Simulation summary

## hydroxylated m-HfO$_2$($\bar{1}$11) termination (per nm²: 2.3 terminal OH, 2.3 μ-OH, 2.3 H$_2$O), surface O atom (bonded to H and Hf, and to Ti of the adsorbate; donating an H bond to O; 0.1 Å below the adsorbate-free surface's top heavy atom) beside the adsorbed product of the step O-H* + Ti(OiPr)4 → O-Ti(OiPr)3* + iPrOH, surface concentration Γ = 0.76 nm⁻²
PBEsol ΔSCF on r²SCAN+rVV10 geometries results
remark: its lab check passed, but had no case like this; the product may have lower forms
O 1s core ionization energy (relative to the vacuum level of the surface with no adsorbate, calibrated using one experimental peak): 535.80 eV
ΔBE(O 1s) vs. the substrate peak: 0.91 eV

## amorphous SiO$_2$ with 4.1 Si-CH$_3$ groups/nm², surface O atom (bonded to Si, and to Hf of the adsorbate; 1.0 Å below the adsorbate-free surface's top heavy atom) beside reacted Hf(OiPr)4 (split into C9H21HfO3 (on O) and C3H7O (on Si)), surface concentration Γ = 0.34 nm⁻²
HSE06 ΔSCF on r²SCAN+rVV10 geometries results
remark: its lab check passed, but had no case like this; one small patch, and a learned potential made the glass; other products may be lower
O 1s core ionization energy (relative to the vacuum level of the surface with no adsorbate, calibrated using one experimental peak): 535.93 eV
ΔBE(O 1s) vs. the substrate peak: -1.35 eV

## amorphous Al$_2$O$_3$ with 7.2 OH groups/nm², surface O atom (bonded to H and Al, and to Al of the adsorbate; 0.5 Å below the adsorbate-free surface's top heavy atom) beside the adsorbed product of the step O-H* + AlMe3 → O-AlMe2* + CH4, surface concentration Γ = 0.90 nm⁻²
HSE06 ΔSCF on r²SCAN+rVV10 geometries results
remark: its lab check passed, but had no case like this; one small patch, and a learned potential made the glass; the surface is metastable, as it has a lower form; the product may have lower forms
O 1s core ionization energy (relative to the vacuum level of the surface with no adsorbate, calibrated using one experimental peak): 538.13 eV
ΔBE(O 1s) vs. the substrate peak: 2.14 eV